First-principles data

Compound & Space group & Theory & net magnetization [μ_B/atom] \\
\hline
MAB phase manganese aluminium boride & - & r2SCAN+rVV10 & 0.00 \\
2H-carborundum & P6_3mc, #186 & r2SCAN & 0.00 \\
ZrZn2Sn & P4/mmm, #123 & r2SCAN & 0.00 \\
Ge(TeO3)2 & P2_1/c, #14 & r2SCAN & 0.00 \\
Nb3Te4 & P6_3/m, #176 & r2SCAN+rVV10 & 0.00 \\
ordered Mg0.25Zn0.75Te & I-42m, #121 & r2SCAN & 0.00 \\
Li2Mg2Ga & Cmcm, #63 & r2SCAN & 0.00 \\
Zr4BN & Imma & r2SCAN & 0.00 \\
YAl2Si2 & P-3m1, #164 & r2SCAN & 0.00 \\
AlTa3N4 & Pm-3m & r2SCAN & 0.00 \\
ZnC4O4·2H2O & C2/c & r2SCAN+rVV10 & 0.00 \\
V3Sn & Cmcm & r2SCAN & 0.14 \\
Hf2GaC & P63/mmc & r2SCAN & 0.00 \\
Sr4Al6O12Te sodalite & - & r2SCAN & 0.00 \\
LaSi2 (lanthanum disilicide) & P6/mmm, #191 & r2SCAN & 0.00 \\
ZrSi2-type hafnium digermanide & - & r2SCAN & 0.00 \\